DFT results

Task: estimate the r²SCAN ΔSCF on r²SCAN+rVV10 geometries result for a C atom (in C10H10O3Y; bonded to H, 2 C and Y; C-C 1.41 to 1.42 Å, C-Y 2.61 Å; one of 7 alike) of the adsorbed product of the step O-Y(C5H5)2* + O3 → O-Y(C5H5)(C5H5O3)* (earlier: YCp3 binds at O-H and loses Cp as CpH) on OH-terminated α-cristobalite SiO₂(101) bearing 4.9 single Si–OH groups per square nanometer (surface coverage 0.61 nm⁻²) (remark: not checked against measurements; the product may have lower forms).
Answer: core-level C 1s binding-energy shift (relative to C bonded to H, 2 C and Y in gaseous YCp3) -0.14 eV, initial-state part of the C 1s shift (relative to C bonded to H, 2 C and Y in gaseous YCp3) 0.37 eV and final-state (screening) part of the C 1s shift (relative to C bonded to H, 2 C and Y in gaseous YCp3) -0.51 eV